Task: estimate the transition-state theory on rev-vdW-DF2//r2SCAN+rVV10 result for the reaction O-MoCl4* + H2S → O-MoCl3(SH)* + HCl (co-reactant's ligand exchange; following O-H* + MoCl5 → O-MoCl4* + HCl; the grafted Mo is bonded to one O of the surface) on α-cristobalite SiO2(101) with 4.9 single silanols per nm² (1.63 nm² cell) (remark: r2SCAN+rVV10 missed its lab check on barriers; the products lie above the transition state).
Answer: log10 of the rate of crossing the barrier in s⁻¹ (from the gas at 1 Torr, per free site, 100 °C) 0.7, log10 of the rate of crossing the barrier in s⁻¹ (from the gas at 1 Torr, per free site, 200 °C) 0.9, log10 of the rate of crossing the barrier in s⁻¹ (from the gas at 1 Torr, per free site, 300 °C) 1.0, log10 of the rate of crossing the barrier in s⁻¹ (from the gas at 1 Torr, per free site, 400 °C) 1.1, log10 of the rate constant of crossing the barrier in s⁻¹ (from the adsorbed state, 100 °C) 3.6 and log10 of the rate constant of crossing the barrier in s⁻¹ (from the adsorbed state, 200 °C) 5.6

Q: What does CCSD(T)//PBE0-D3(BJ) give for the gas-phase reaction BHBr2 → BHBr + Br (remark: not checked against measurements)?
A: The bond dissociation enthalpy at 298 K is 427.2 kJ/mol.